DFT results

With PBEsol, we obtain for GaAlPSb (P-4m2) a bulk modulus B_0 of 66 GPa.
Calculations on Rb2GeBr2I2 (I4/mmm) with PBEsol yield a bulk modulus B_0 of 16 GPa.
With PBEsol, we obtain for Sc2AlCo3 (R-3m) a bulk modulus B_0 of 150 GPa.
With MACE-MPA-0 (machine-learned potential), we obtain for La3Ru2NiSn3 (P-62m) (remark: doubtful: the cell is unstable against strain in DFT) a bulk modulus B_0 of 80 GPa.
Calculations on Au2Ge (Fm-3m) (in the unit cell of Au2Si) with PBEsol yield a bulk modulus B_0 of 169 GPa.
Calculations on SrCaCu4O6 (P21/m) with PBEsol yield a bulk modulus B_0 of 61 GPa.
Calculations on WO3 (R-3c) (on the lattice of TeO3) with PBEsol yield a bulk modulus B_0 of 78 GPa. Experimentally, unstrained WO3 (P21/c) has a bulk modulus of 27 GPa.
Calculations on Sc4Ag2NiAl (R-3m) with SevenNet-0 (machine-learned potential) yield a bulk modulus B_0 of 77 GPa.
With PET-OMat-S (machine-learned potential), we obtain for In2BiTe (P4/mmm) a bulk modulus B_0 of 33 GPa.
Calculations on YTiGe (P4/nmm) with PBEsol yield a bulk modulus B_0 of 94 GPa.
Calculations on C15 HfW2 with PBEsol yield a bulk modulus B_0 of 237 GPa.
Calculations on ScTi3N4 (P63/mmc) with GFN1-xTB (tight binding) yield a bulk modulus B_0 of 164 GPa.
Calculations on TlCuF3 (Pm-3m) with PBEsol (remark: doubtful) yield a bulk modulus B_0 of 88 GPa.
With r²SCAN, we obtain for La2Pd4Al3Si (P-4m2) (in the unit cell of La2Pd4Ga3Si) a bulk modulus B_0 of 110 GPa.
Calculations on Nb5Cu3 (P4/mmm) with PET-OMAD-S (machine-learned potential) yield a bulk modulus B_0 of 165 GPa.
With PET-OMat-S (machine-learned potential), we obtain for Ca6Zn2N (Fm-3m) a bulk modulus B_0 of 31 GPa.